compound  system  theory  remark  result
aqueous cleavage of the Si-O bond of Si(OH)3-OCH3 (a cluster model of deposited SiO2) by OH⁻  3 extra explicit H2O, [etchant] = 1 M, associative pathway  PBE0-D3(BJ)/SMD//B3LYP-D4  this method missed its lab check  Gibbs free energy of the reactant complex relative to the separated reactants at 25 °C -9.9 kJ mol⁻¹; ΔG_TS1 relative to the sum of the isolated reactants (Si–O bond making, T = 25 °C) 42.0 kJ mol⁻¹; ΔG(INT) vs. separated reactants (adduct, 25 °C) 13.9 kJ mol⁻¹; Gibbs energy at 25 °C of the second transition state, where the silicon–oxygen bond breaks, referenced to infinitely separated reactants 34.9 kJ mol⁻¹; G_rel of the product complex (25 °C, reference: infinitely separated reactants) -15.4 kJ mol⁻¹
aqueous SiH₂(OH)-Ge(GeH₃)₃ + OH⁻ reaction (Si–Ge cleavage, SiGe cluster model)  3 extra explicit H2O, [etchant] = 1 M, associative pathway  PBE0-D3(BJ)/SMD//B3LYP-D4  this method missed its lab check  Gibbs free energy of the reactant complex relative to the separated reactants at 25 °C -14.0 kJ mol⁻¹; ΔG_TS1 relative to the sum of the isolated reactants (Si–O bond making, T = 25 °C) 45.3 kJ mol⁻¹; Gibbs energy change from the separated reactants to the first intermediate (adduct) at 25 °C 16.1 kJ mol⁻¹; Gibbs energy at 25 °C of the second transition state, where the silicon–germanium bond breaks, referenced to infinitely separated reactants 21.5 kJ mol⁻¹; ΔG of the second intermediate vs. separated reactants (bond broken, new group bound to the center, 25 °C) -45.5 kJ mol⁻¹; TS3 free energy referenced to the free reactants (H transfer, 25 °C) -17.7 kJ mol⁻¹